First-principles data

Cs6ZnCoO5 [Cm]
functional: r²SCAN+U+rVV10 shifted to the HSE06 gap
direct optical absorption onset E_onset at 1 μm⁻¹: 3.11 eV
calculated absorption onset relative to the band gap: 0.46 eV
direct optical absorption onset E_onset at 10 μm⁻¹: 4.01 eV
direct-transition absorption coefficient α(589 nm): 0.00 per μm
limiting efficiency of a 0.5-micrometre-thick solar cell based on the direct absorption spectrum: 3.3 %

Ba₃O₂Cl₂ [#12]
functional: r²SCAN+rVV10 shifted to the HSE06 gap
direct optical absorption onset E_onset at 1 μm⁻¹: 4.51 eV
calculated absorption onset relative to the band gap: 0.65 eV
direct optical absorption onset E_onset at 10 μm⁻¹: 5.71 eV
direct-transition absorption coefficient α(589 nm): 0.00 per μm
limiting efficiency of a 0.5-micrometre-thick solar cell based on the direct absorption spectrum: 0.0 %

Na₆H₅F [#12]
functional: r²SCAN shifted to the HSE06 gap
direct optical absorption onset E_onset at 1 μm⁻¹: 5.61 eV
calculated absorption onset relative to the band gap: 0.38 eV
direct optical absorption onset E_onset at 10 μm⁻¹: 5.75 eV
direct-transition absorption coefficient α(589 nm): 0.00 per μm
limiting efficiency of a 0.5-micrometre-thick solar cell based on the direct absorption spectrum: 0.0 %

C₁₂H₁₃BrO₃ [#4]
functional: r²SCAN+rVV10 shifted to the HSE06 gap
direct optical absorption onset E_onset at 1 μm⁻¹: 5.16 eV
calculated absorption onset relative to the band gap: 0.00 eV
direct optical absorption onset E_onset at 10 μm⁻¹: 5.18 eV
direct-transition absorption coefficient α(589 nm): 0.00 per μm
limiting efficiency of a 0.5-micrometre-thick solar cell based on the direct absorption spectrum: 0.0 %